Simulation summary

CH₃C adsorbed on Mo(110), 1.12 nm² cell by rev-vdW-DF2 (remark: a forced packing, past saturation) -> work function (11.6 per nm²) 3.57 eV, mean Bader charge per adsorbate (11.6 per nm²) -0.79 e